Calculated properties

When an O atom (in C3H8ClOSi; bonded to H and Si; accepting an H bond from O, donating an H bond to O) of the adsorbed product of the step O-Si(nPr)Cl2* + H2O → O-Si(nPr)Cl(OH)* + HCl (earlier: Si(nPr)Cl3 binds at O-H and loses Cl as HCl) on SiO2(101) (α-cristobalite, single SiOH: 4.9 nm⁻²) (coverage 0.61 × 10¹⁴ cm⁻²) is calculated with r2SCAN ΔSCF on r2SCAN+rVV10 geometries (remark: its lab check passed, but had no case like this; the product may have lower forms), the O 1s binding energy (referenced to the vacuum level of the adsorbate-free surface, calibrated to one measured line) is 538.26 eV, the XPS chemical shift of O 1s from the substrate component is 0.29 eV, the ΔBE_initial(O 1s) vs. substrate peak is 0.00 eV and the screening component of the substrate-referenced oxygen 1s binding-energy shift is 0.29 eV.